DFT results

DFT-r2SCAN gives LuRuB₂ [Pnma, No. 62] a contribution of boron p states to the DOS at the Fermi energy of 0.146 per eV per atom of any kind. DFT-r2SCAN gives ReB2 [R-3m] a contribution of boron p states to the DOS at the Fermi energy of 0.044 per eV per atom of any kind. DFT-r2SCAN predicts that Li₂AgB₂ [P6̄m2, No. 187] has a contribution of boron p states to the DOS at the Fermi energy of 0.089 per eV per atom of any kind.